CuInTiS4 in Imma
functional: r2SCAN
electrons per atom (filled shells, Cu 3d): 9.7
band centre from the Fermi level (filled shells, Cu 3d): -1.90 eV
electrons per atom (filled shells, In 5s): 0.9
band centre from the Fermi level (filled shells, In 5s): -6.93 eV
electrons per atom (filled shells, In 5p): 1.6
electrons per atom (filled shells, Ti 3d): 2.5